Calculated properties

compound; symmetry; system; theory; result
Zr2NbRh; P4/mmm; -; hybrid DFT (HSE06); "density of states within about 0.2 eV of the Fermi level 0.828 states/eV per atom; mean Fermi velocity 4.097 10⁵ m/s"
Rh3CuZn2; -; (010) film, about 13 Å thick ({110} on the underlying cubic axes), with Ni for the outermost Cu; hybrid DFT (HSE06); "density of states within about 0.2 eV of the Fermi level 0.426 states/eV per atom; spin polarisation near the Fermi level -24.62 %; largest spin moment on one atom 1.423 μB"
Sc2HfB6(10-10) surface; P6/mmm; 18.8 Å slab; HSE12; density of states within about 0.2 eV of the Fermi level 0.206 states/eV per atom
Fe2Pd8Al; C2/m; (001) surface, 17.4 Å film; DFT-PBEsol; "density of states within about 0.2 eV of the Fermi level 0.725 states/eV per atom; spin polarisation near the Fermi level -45.03 %; largest spin moment on one atom 3.336 μB"
Ti2Sn; -; (10-10) film, thickness of about 8 Å, with substitution of the outermost Sn by Pb; DFT-PBEsol; density of states within about 0.2 eV of the Fermi level 1.204 states/eV per atom
Ti4NiAl7(001) surface; Immm; 6.0 Å slab; hybrid DFT (HSE06); density of states within about 0.2 eV of the Fermi level 0.673 states/eV per atom
Ta6NbCo6(10-11) surface; R-3m; 12.6 Å slab; DFT-PBEsol; density of states within about 0.2 eV of the Fermi level 1.209 states/eV per atom
HfTa2NbN4(11-20) surface; P3m1; 6.0 Å slab; DFT (r2SCAN); density of states within about 0.2 eV of the Fermi level 0.497 states/eV per atom
Ba2Au5Ga; I4mm; -; optB88-vdW; density of states within about 0.2 eV of the Fermi level 0.380 states/eV per atom
LaNiAs2(100) surface; P4/nmm; 4.0 Å slab; mBEEF; density of states within about 0.2 eV of the Fermi level 0.451 states/eV per atom
IrPt2; -; (10-10) film, slab thickness ca. 12 Å, Miller indices {211} in the underlying cubic lattice, Ag substitution at the outermost Pt positions; DFT (r2SCAN); density of states within about 0.2 eV of the Fermi level 1.101 states/eV per atom
Hf2AlN MAX phase; -; -; HSEsol; density of states within about 0.2 eV of the Fermi level 0.289 states/eV per atom